crystal & case & method & remark & 0 K thermochemical threshold energy [eV] \\
\hline
the gas-phase dissociative ionization e⁻ + GeO(OH)2 → GeO(OH)⁺ + OH + 2 e⁻ & - & ωB97M-V//ωB97X-D3(BJ) & not checked against measurements & 13.22 \\
gas-phase electron-impact dissociative ionization GeF$_3$Cl + e⁻ → F⁺ + GeF$_2$Cl + 2e⁻ & - & CCSD(T)//ωB97X-D3(BJ) & not checked against measurements & 22.70 \\
gas-phase dissociative electron attachment e⁻ + SiMeBr3 → SiBr3 + CH3⁻ & - & ωB97M-V//ωB97X-D3(BJ) & not checked against measurements & 3.85 \\
the gas-phase dissociative ionization e⁻ + MoH2F2 → MoH2F + F⁺ + 2 e⁻ & - & B2GP-PLYP-D3(BJ)//ωB97X-D3(BJ) & not checked against measurements; a ground state's spin is unsure & 22.75 \\
the gas-phase dissociative electron attachment e⁻ + ZnMe(SH) → Zn(SH) + CH3⁻ & - & r²SCAN-D4//ωB97X-D3(BJ) & not checked against measurements & 3.06 \\
e + NbH$_4$ → H + NbH$_3$+ + 2e (dissociative ionization, gas phase) & - & B2GP-PLYP-D3(BJ)//ωB97X-D3(BJ) & not checked against measurements & 10.70 \\
loss of F⁻ from TiOF on gas-phase electron attachment to leave neutral TiO & - & B2GP-PLYP-D3(BJ)//ωB97X-D3(BJ) & not checked against measurements & 2.44 \\
the gas-phase dissociative ionization e⁻ + IrCp(CO)(py) → IrCp(py)⁺ (rearranged) + CO + 2 e⁻ & py: pyridine & r²SCAN-D4//ωB97X-D3(BJ) & not checked against measurements & 8.27 \\
dissociative electron attachment to gas-phase NbCl$_2$ yielding NbCl⁻ + Cl & - & CCSD(T)//ωB97X-D3(BJ) & not checked against measurements; a ground state's spin is unsure & 4.05 \\
gas-phase dissociative electron attachment e⁻ + ZnMe(SiH3) → Zn(SiH3)⁻ + CH3 & - & B2GP-PLYP-D3(BJ)//ωB97X-D3(BJ) & not checked against measurements & 1.73 \\
formation of the NH$_3$⁺/Ni(CO)$_2$⁻ ion pair in electron collisions with free Ni(CO)$_2$(NH$_3$) molecules & - & PBE0-D3(BJ)//ωB97X-D3(BJ) & not checked against measurements; the double hybrid and the other functionals disagree & 10.28 \\
gas-phase dissociative ionization e⁻ + BMe(NH2) → BMe⁺ + NH2 + 2 e⁻ & - & PBE0-D3(BJ)//ωB97X-D3(BJ) & not checked against measurements & 13.35 \\
loss of Cl⁻ from MoOCl$_2$ on gas-phase electron attachment to leave neutral MoOCl & - & CCSD(T)//ωB97X-D3(BJ) & not checked against measurements; some of this molecule's thresholds have a large triples correction & 0.82 \\
the gas-phase dissociative ionization e⁻ + SiF2I → SiFI + F⁺ + 2 e⁻ & - & r²SCAN-D4//ωB97X-D3(BJ) & not checked against measurements & 22.43 \\
the gas-phase dissociative ionization e⁻ + AsCl2(NHMe) → AsCl2 + NHMe⁺ (rearranged) + 2 e⁻ & - & PBE0-D3(BJ)//ωB97X-D3(BJ) & not checked against measurements & 8.77 \\
gas-phase ion-pair formation e⁻ + Ru(MeCp)(dmpd) → Ru(dmpd)⁺ + MeCp⁻ + e⁻ & dmpd: 2,4-dimethylpentadienyl & r²SCAN-D4//ωB97X-D3(BJ) & not checked against measurements & 9.20 \\